Within r²SCAN+rVV10//rev-vdW-DF2, the loss of one Cl atom from adsorbed BCl2 to the Ru(0001) surface, leaving BCl* and Cl* (remark: the same calculation in rev-vdW-DF2 missed its lab check) is found to have an activation energy from the adsorbed reactant of 0.03 eV.
Within r²SCAN+rVV10//rev-vdW-DF2, the reaction WOCl2* → WCl2* + O* on Si-terminated tetragonal WSi2(112) (remark: the same calculation in rev-vdW-DF2 missed its lab check) is found to have an activation energy from the adsorbed reactant of 0.69 eV.
Within RPBE//rev-vdW-DF2, the splitting of surface-bound Ti(CH3CH(CH3)O)(NH) into Ti(NH) and CH3CH(CH3)O adsorbates on the nitrogen/titanium-terminated (100) face of TiN is found to have an activation energy from the adsorbed reactant of 2.26 eV.
scission of CH3C(CH2)NC(CH3)NC(CH2)CH2* into CH2C(CH2)NC(CH3)NC(CH2)CH2* and H* on the (100) face of the δ phase of Ni2Si terminated by Ni (axes b < a < c) was studied in RPBE//rev-vdW-DF2, where its activation energy from the adsorbed reactant equals 0.87 eV.
the reaction chain-C6* → CCCCC* + C* on Si-terminated C54-TiSi2(111) (chain-C6: a chain of bare carbon atoms) was studied in rev-vdW-DF2 (remark: this method missed its lab check; the surface itself rearranges), where its activation energy from the adsorbed reactant equals 1.33 eV.
SiC* → C* + Si* on Mo(321) was studied in rev-vdW-DF2 (remark: this method missed its lab check), where its activation energy from the adsorbed reactant equals 0.65 eV.
hydrogen transfer from CHCCHCC* to the Sc/Si-terminated ScSi(010) surface (c < a < b axis convention) to give CCCHCC* and H* was studied in r²SCAN+rVV10//rev-vdW-DF2 (remark: the same calculation in rev-vdW-DF2 missed its lab check), where its activation energy from the adsorbed reactant equals 0.99 eV.
the loss of one H atom from adsorbed CH3C(CH)NC to the Ni(111) surface, leaving CH3C(C)NC* and H* was studied in optB88-vdW//rev-vdW-DF2 (remark: the same calculation in rev-vdW-DF2 missed its lab check), where its activation energy from the adsorbed reactant equals 0.43 eV.
Within RPBE//rev-vdW-DF2, the reaction Ir(EtCp)* → Ir(cyclo[C(CHCH3)CHCHCHCH])* + H* on Al/Ir-terminated IrAl(110) is found to have an activation energy from the adsorbed reactant of 0.80 eV.
Within RPBE//rev-vdW-DF2, bond scission in SiH2I* yielding SiH2* + I* on hexagonal MoSi2(10-11) terminated by Si atoms (remark: the surface itself rearranges) is found to have an activation energy from the adsorbed reactant of 0.08 eV.
the loss of one H atom from adsorbed CH3NHCCH2 to the Co(0001) surface, leaving CH2CNHCH2* and H* was studied in rev-vdW-DF2 (remark: this method missed its lab check), where its activation energy from the adsorbed reactant equals 0.88 eV.
CH3N(CH2)CH3* → CH3N(CH)CH3* + H* on Al/Rh-terminated RhAl(110) was studied in r²SCAN+rVV10//rev-vdW-DF2 (remark: the same calculation in rev-vdW-DF2 missed its lab check), where its activation energy from the adsorbed reactant equals 0.69 eV.
Within r²SCAN+rVV10//rev-vdW-DF2, the reaction CH3CHC* → CH3CC* + H* on Al/Co-terminated CoAl(110) (remark: the same calculation in rev-vdW-DF2 missed its lab check; the slab's lower magnetic state isn't used) is found to have an activation energy from the adsorbed reactant of 0.76 eV.
the reaction Mo(NH)Cl3* → MoNCl3* + H* on Mo/N-terminated β-Mo2N(001) was studied in optB88-vdW//rev-vdW-DF2 (remark: the same calculation in rev-vdW-DF2 missed its lab check; the program warned about an electronic state), where its activation energy from the adsorbed reactant equals 1.09 eV.
the reaction chd* → cyclo[CH2CHCHCHCHCH]* + H* on Ir(111) precovered with 11.6 F per nm² (1.03 nm² cell, chd: 1,3-cyclohexadiene) was studied in optB88-vdW//rev-vdW-DF2 (remark: the same calculation in rev-vdW-DF2 missed its lab check on clean surfaces' barriers), where its activation energy from the adsorbed reactant equals 0.45 eV and its transition-state destabilisation relative to the clean surface, both energies referenced to the gas (positive = less stable) equals -0.70 eV.
Within rev-vdW-DF2, the loss of one Cl atom from adsorbed AlHCl2 to the Cu(111) surface, leaving AlHCl* and Cl* (remark: this method missed its lab check) is found to have an activation energy from the adsorbed reactant of 0.34 eV and an Ea,app (from the gas-phase reactant) of -1.09 eV.